First-principles data

When mobile electrons in PdSeO4 (space group C2/c, #15) is calculated with r2SCAN + spin-orbit coupling (remark: The undoped crystal's own electrons and holes change the coefficient by 10 μV/K or more up to 10¹⁸ per cm³ at 900 K, and the second set's often at heavier doping and lower temperature too. Those values hang on the gap, and on giving electrons and holes the same relaxation time. r2SCAN usually makes a gap too narrow. HSE06 gives these bands a gap of 3.26 eV), the S at carrier concentration 1e+18 cm⁻³ and T = 300 K is -745 μV/K, the S at carrier concentration 1e+19 cm⁻³ and T = 300 K is -547 μV/K, the S at carrier concentration 1e+20 cm⁻³ and T = 300 K is -351 μV/K and the S at carrier concentration 1e+21 cm⁻³ and T = 300 K is -170 μV/K.
When In6S7 (space group P21/m, #11) is calculated with r2SCAN + spin-orbit coupling (remark: The undoped crystal's own electrons and holes change the coefficient by 10 μV/K or more up to 10¹⁸ per cm³ at 600 K and up to 10¹⁹ at 900 K, and the second set's often at heavier doping and lower temperature too. Those values, of which some even have their sign reversed, hang on the gap, and on giving electrons and holes the same relaxation time. r2SCAN usually makes a gap too narrow. HSE06 gives these bands a gap of 0.81 eV), the intrinsic electron or hole concentration at room temperature is 1.2e+15 per cm³, the intrinsic electron or hole concentration at 600 K is 3.5e+17 per cm³ and the intrinsic electron or hole concentration at 900 K is 3.5e+18 per cm³.